Computed values

Q: What does HSE06 on r²SCAN geometries give for an O atom (neighbours Zn at 1.97 Å (which has 3 O), In at 2.16 Å (6 O), In at 2.22 Å (6 O), In at 2.34 Å (4 O); 2.93 Å from the defect) at an O vacancy with one H 4.1 Å away (charge 0; as H on metal; the missing O was bonded to 1 In, 1 Ga and 1 Zn; the metals nearest to the vacant site are In at 2.2 Å, Zn at 2.3 Å, In at 2.5 Å, Zn at 2.5 Å and Zn at 3.2 Å) in amorphous InGaZnO4 generated with a cooling rate of 3 K/ps (remark: a learned potential made the glass; the structure isn't a minimum in HSE06; it may ionize in a larger cell; this form is never the stable one in HSE06)?
A: The N_s↑ − N_s↓ in the atom's PAW sphere is 0.010 electrons and the l = 1 projected spin population in the atom's PAW augmentation sphere is 0.032 electrons.

Task: estimate the r²SCAN+rVV10 result for Mg substituting for Cu at the Al-terminated θ-CuAl2(001)/bilayer graphene coincidence interface (1 solute atom/1.08 nm², supercell matching 3:20 surface cells, rotation θ = 15°, ε(graphene) = 3.5%, -0.4%) (remark: the same calculation in r2SCAN missed its lab check; an idealized interface, with no sites tried inside the graphene; a lower, rearranged form isn't counted; may depend strongly on the coverage; a lower, rearranged form on a fracture surface isn't counted).
Answer: Rice-Wang strengthening energy per solute atom (positive = strengthening, negative = embrittling), solute remaining on the CuAl2 surface -0.07 eV and change in Griffith work of interfacial separation due to the solute, per unit area, solute on the CuAl2 free surface after cleavage -0.01 J/m^2

Task: estimate the harmonic transition-state theory on RPBE//rev-vdW-DF2 result for the reaction NH* → H* + N* on Al/Ru-terminated RuAl(110).
Answer: decadic logarithm of the forward rate coefficient in s⁻¹ at 200 °C 1.7, decadic logarithm of the forward rate coefficient in s⁻¹ at 300 °C 3.8, decadic logarithm of the forward rate coefficient in s⁻¹ at 400 °C 5.2 and base-10 logarithm of the per-site reverse rate constant in s⁻¹ at 300 °C and unit coverages 1.1

Task: estimate the hybrid DFT (HSE06) result for F on O's site next to F on O's site in cubic Y2O3 [Ia-3] (charge +1, spin 1/2, about C1 symmetry, nucleus: F with 4 Y at 2.29 to 2.42 Å, part of the defect, 2.42 Å from the atom with the most spin) (remark: this charge is never the stable one).
Answer: spin density integrated over the atom's Voronoi cell 0.092 electrons, N_s↑ − N_s↓ in the atom's PAW sphere 0.002 electrons and local p-channel spin population (PAW-sphere projection) 0.010 electrons

Task: estimate the r²SCAN on HSE06 geometries result for a pair made of N incorporated on the O sublattice and N incorporated on the O sublattice in rutile stannic oxide [P42/mnm] (charge 0, spin 1, about C2h symmetry, nucleus: Sn with 5 O at 2.03 to 2.08 Å and 1 N at 2.10 Å, 2.1 Å from the atom with the most spin, mean of 2 alike) (remark: the isotropic part lacks core polarization).
Answer: isotropic ¹¹⁹Sn hyperfine coupling constant A_iso 163 MHz and anisotropic ¹¹⁹Sn hyperfine coupling constant b (A∥ = a + 2b) 4.84 MHz

Task: estimate the TASK result for a near-interfacial V_Si center in a Si2N2O-on-Si(001) stack (2.3 Å from interface 1 into the Si, bonded to 4 Si atoms) (remark: one site in one model; a nearby site is lower; a lower state of another sort isn't counted; includes a wider rearrangement of the stack; not converged with the cell's size; the same calculation in HSE06 missed its lab check).
Answer: effective Hubbard correlation energy U of the defect at charge +1 0.62 eV and effective Hubbard correlation energy U of the defect at charge -1 -0.46 eV

Q: What does RPBE//r²SCAN+rVV10 give for the reaction O-H* + SiH3(NiPr2) → O-SiH3* + HNiPr2 (first ligand exchange) on hydroxylated HfO2(001) of the monoclinic phase, with 7.6 bridging OH groups per nm² (1.06 nm² supercell) (remark: not checked against measurements)?
A: The reactant E_ad (negative for exothermic adsorption) is 0.82 eV and the energy of the separated products relative to the separated reactants for the best site identified is -0.66 eV.

Q: What does harmonic transition-state theory on RPBE//rev-vdW-DF2 give for the dissociation of Ir(acac)3* into Ir(acac)2* and acac* on Ir(211) with 4.4 preadsorbed Al atoms per nm² (1.82 nm² cell, acac: acetylacetonate) (remark: DFT didn't follow the whole path; may be too fast, as any rise to the separated fragments isn't counted)?
A: The log10 of the reaction probability per incident gas molecule at 300 °C is -17.7.